Compound; Symmetry; Case; Theory; Remark; Result
tetragonal Ta3TiW4; P4/mmm, No. 123; -; PET-OMAD-S (machine-learned potential); -; "shear modulus (Hill average) 48.10 GPa; Young's modulus (Hill average) 134.4 GPa; elastic constant C11 282.4 GPa; elastic constant C12 184.1 GPa; elastic constant C13 186.8 GPa; elastic constant C33 279.6 GPa"
ScSnN; P-6m2; -; HSE06; -; theoretical band gap 0.0 eV
hexagonal Sc2Se; P63mc, No. 186; -; r²SCAN+D3(BJ)-ATM; -; density of states within about 0.2 eV of the Fermi level 1.046 states/eV per atom
rhombohedral PbBrI; R-3m, No. 166; at 2 GPa; LDA; without LO-TO splitting; highest zone-center phonon frequency 150 cm⁻¹
KRb2BiF6; R3; -; vdW-DF-cx; -; theoretical band gap 4.9 eV
rhombohedral ordered Hg0.4Zn0.6S0.6Te0.4; R3m, No. 160; -; PET-OMAD-S (machine-learned potential); -; formation energy -0.4 eV per atom
tetragonal AlB2N2P; I-4m2, No. 119; -1.5% uniaxial strain along [110]; PET-OMAD-S+D3(BJ) (machine-learned potential); -; "mean lattice thermal conductivity at 300 K 67.59 W/(m K); lattice thermal conductivity across the c axis at 300 K 73.42 W/(m K); lattice thermal conductivity along the c axis at 300 K 55.92 W/(m K); mean lattice thermal conductivity at 300 K with a single isotope of each element 69.35 W/(m K)"
tetragonal AgGa4AlS8; P-42m, No. 111; on the lattice of AgGa4AlSe8; SevenNet-l3i5+D3(BJ) (machine-learned potential); without LO-TO splitting; highest zone-center phonon frequency 422 cm⁻¹